Simulation summary

Task: estimate the r2SCAN result for Ba2Ag5Ga3 (P-4m2).
Answer: plasma frequency 4.06 eV, rms band velocity at the Fermi level 6.46 ×10⁵ m/s, bulk resistivity × electron mean free path 20.2 ×10⁻¹⁶ Ω m², lowest plasma frequency ωp 2.90 eV, ħω_p (max) 4.53 eV and ρ0λ along the best axis 16.5 ×10⁻¹⁶ Ω m²

Task: estimate the r2SCAN result for YSc2Cu2 (Cmcm).
Answer: plasma frequency 3.60 eV, rms band velocity at the Fermi level 3.35 ×10⁵ m/s, bulk resistivity × electron mean free path 13.6 ×10⁻¹⁶ Ω m², lowest plasma frequency ωp 2.62 eV, ħω_p (max) 4.05 eV and ρ0λ along the best axis 10.6 ×10⁻¹⁶ Ω m²

Q: What does r2SCAN give for RuFe₄Nb (F4̄3m)?
A: The plasma frequency is 3.32 eV, the rms band velocity at the Fermi level is 2.72 ×10⁵ m/s, the bulk resistivity × electron mean free path is 13.4 ×10⁻¹⁶ Ω m² and the current spin polarization is 13 %.

Task: estimate the r2SCAN result for AlHf₄Si₄ (C2/m).
Answer: plasma frequency 3.38 eV, rms band velocity at the Fermi level 4.29 ×10⁵ m/s, bulk resistivity × electron mean free path 19.7 ×10⁻¹⁶ Ω m², lowest plasma frequency ωp 3.03 eV, ħω_p (max) 3.84 eV and ρ0λ along the best axis 16.0 ×10⁻¹⁶ Ω m²

Task: estimate the r2SCAN result for ThCu3Al2 (Cmmm).
Answer: plasma frequency 4.24 eV, rms band velocity at the Fermi level 5.80 ×10⁵ m/s, bulk resistivity × electron mean free path 16.6 ×10⁻¹⁶ Ω m², lowest plasma frequency ωp 4.00 eV, ħω_p (max) 4.61 eV and ρ0λ along the best axis 14.3 ×10⁻¹⁶ Ω m²

Task: estimate the r2SCAN result for FeNbHf₂ (P4/mmm).
Answer: plasma frequency 4.89 eV, rms band velocity at the Fermi level 4.75 ×10⁵ m/s, bulk resistivity × electron mean free path 10.2 ×10⁻¹⁶ Ω m², lowest plasma frequency ωp 3.65 eV, ħω_p (max) 5.40 eV and ρ0λ along the best axis 8.50 ×10⁻¹⁶ Ω m²

Q: What does r²SCAN+rVV10 give for Y4InTe3 (Cmmm)?
A: The plasma frequency is 3.43 eV, the rms band velocity at the Fermi level is 5.97 ×10⁵ m/s, the bulk resistivity × electron mean free path is 26.4 ×10⁻¹⁶ Ω m², the lowest plasma frequency ωp is 3.29 eV, the ħω_p (max) is 3.55 eV and the ρ0λ along the best axis is 24.5 ×10⁻¹⁶ Ω m².

Q: What does r2SCAN give for InMg₇ (I4/mmm)?
A: The plasma frequency is 7.15 eV, the rms band velocity at the Fermi level is 11.1 ×10⁵ m/s, the bulk resistivity × electron mean free path is 11.0 ×10⁻¹⁶ Ω m², the lowest plasma frequency ωp is 6.41 eV, the ħω_p (max) is 7.49 eV and the ρ0λ along the best axis is 10.1 ×10⁻¹⁶ Ω m².